Simulation summary

formula, space group, case, functional, result
BaBiO3, P-1, "Sb substituting for Bi (site 2 of 2), 1 in 6", HSE03, density of states within about 0.4 eV of the Fermi level 0.003 states/eV per atom
LaIrSn, "P-62m, No. 189", -, HSE, density of states within about 0.2 eV of the Fermi level 0.563 states/eV per atom